compound, symmetry, method, maximum local moment m_max [μ_B], saturation magnetization [T], min(E_non-FM) − EFM [meV per magnetic atom]
AlEu₂F₇, "P-1, No. 2", PBE, 6.73, 1.10, 0.0